Calculations on electron-impact dissociative attachment of MoH(CO)2 gas forming Mo(CO)2 and H⁻ with CCSD(T)//ωB97X-D3(BJ) (remark: not checked against measurements; some of this molecule's thresholds have a large triples correction; a ground state's spin is unsure) yield a thermochemical threshold Eth(0 K) of 2.10 eV.
With PBE0-D3(BJ)//ωB97X-D3(BJ), we obtain for the gas-phase ion-pair formation e⁻ + SiMe2(OMe)2 → SiMe2(OMe)⁺ + OCH3⁻ + e⁻ (remark: not checked against measurements) a thermochemical threshold Eth(0 K) of 9.53 eV.
With ωB97M-V//ωB97X-D3(BJ), we obtain for the gas-phase dissociative electron attachment e⁻ + TaF5(OMe2) → TaF4(OMe2)⁻ (as loosely held pieces) + F (remark: not checked against measurements) a thermochemical threshold Eth(0 K) of 4.92 eV.
Calculations on the gas-phase ion-pair formation e⁻ + SnH2(NH2) → SnH2⁺ (as loosely held pieces) + NH2⁻ + e⁻ with ωB97M-V//ωB97X-D3(BJ) (remark: not checked against measurements) yield a thermochemical threshold Eth(0 K) of 9.13 eV.
With B2GP-PLYP-D3(BJ)//ωB97X-D3(BJ), we obtain for the reaction TaH2F3(g) + e⁻ → TaH2F2⁻(g) + F(g) (remark: not checked against measurements; a ground state's spin is unsure) a thermochemical threshold Eth(0 K) of 5.11 eV.
Calculations on the reaction SeF2(g) + e⁻ → SeF⁻(g) + F(g) with B2GP-PLYP-D3(BJ)//ωB97X-D3(BJ) (remark: not checked against measurements) yield a thermochemical threshold Eth(0 K) of 1.29 eV.
With PBE0-D3(BJ)//ωB97X-D3(BJ), we obtain for the gas-phase dissociative ionization e⁻ + CHFBrI → CHFI⁺ + Br + 2 e⁻ a thermochemical threshold Eth(0 K) of 10.87 eV.
With PBE0-D3(BJ)//ωB97X-D3(BJ), we obtain for dissociative electron attachment to gas-phase GeCl2(OH2) producing GeCl2⁻ and H2O (remark: not checked against measurements) a thermochemical threshold Eth(0 K) of -0.93 eV.
Calculations on the gas-phase dissociative ionization e⁻ + IrOF4 → IrOF3 + F⁺ + 2 e⁻ with ωB97M-V//ωB97X-D3(BJ) (remark: not checked against measurements) yield a thermochemical threshold Eth(0 K) of 19.93 eV.
With PBE0-D3(BJ)//ωB97X-D3(BJ), we obtain for the gas-phase EI fragmentation pathway MoSCl4 + e⁻ → MoSCl3 + Cl⁺ + 2e⁻ (remark: not checked against measurements) a thermochemical threshold Eth(0 K) of 15.14 eV.
Calculations on dissociative electron attachment to gas-phase In(CF3)2 producing In(CF3)⁻ and CF3 with PBE0-D3(BJ)//ωB97X-D3(BJ) (remark: not checked against measurements) yield a thermochemical threshold Eth(0 K) of 0.03 eV.
With PBE0-D3(BJ)//ωB97X-D3(BJ), we obtain for the gas-phase dissociative ionization e⁻ + AlMe(dmae) → Al(dmae) + CH3⁺ + 2 e⁻ (dmae: 2-dimethylaminoethoxo) (remark: not checked against measurements) a thermochemical threshold Eth(0 K) of 11.87 eV.